Computed values

Q: What does DFT (PBEsol) give for rhombohedral GaAg₂Ba (R-3m) (remark: without LO-TO splitting)?
A: The ω_max(Γ) is 170 1/cm.

Task: estimate the PBEsol+DMFT result for monoclinic TaVGe₄ (C2/m).
Answer: largest screened d-shell local moment in the paramagnetic phase 0.178 μ_B, maximum equal-time d-shell moment 1.900 μ_B and quasi-particle mass in units of the bare band mass 1.145